1. monoclinic HfO2 (space group P21/c), Ba on Hf's site next to a vacancy of O, on the O site with 3 Hf neighbours at a mean 2.08 Å, net spin 0 μB at charge 0 and 1 μB at charge -1: r2SCAN (remark: such barriers missed their lab check, and real ones can be far lower) ΔE_b for electron capture, q = 0 (classical, from potential energy curves along the configuration coordinate) 0.07 eV
2. monoclinic gallium(III) oxide, Pb substitutional on Ga, 6-coordinate Ga site, mean Ga–O bond length 2.00 Å, spin-only moments 0 μB (charge +1) and 1 μB (charge 0): HISS (remark: one charge is never the lowest (negative U); the host also self-traps holes; such barriers missed their lab check, and real ones can be far lower) ΔE_b for hole capture, q = 0 (classical, from potential energy curves along the configuration coordinate) 1.55 eV
3. monoclinic zirconium dioxide (space group P21/c, no. 14), As substitutional on O, 3-coordinate O site, mean O–Zr bond length 2.09 Å, spin-only moments 1 μB (charge +2) and 0 μB (charge +1): DD-r2SCAN (remark: it has rearranged away from the named sites; one charge is never the lowest (negative U); such barriers missed their lab check, and real ones can be far lower) ΔE_b for electron capture, q = +2 (classical, from potential energy curves along the configuration coordinate) 2.36 eV, activation barrier for capture of an electron at charge +2, Marcus model 0.87 eV
4. cubic gallium(III) phosphide, Co substitutional on Ga, M_tot = 2 μ_B at q = 0, M_tot = 3 μ_B at q = -1: HSE06 (remark: depends on the cell's size; from an extrapolated curve; such barriers missed their lab check, and real ones can be far lower) ΔE_b for hole capture, q = -1 (classical, from potential energy curves along the configuration coordinate) 0.07 eV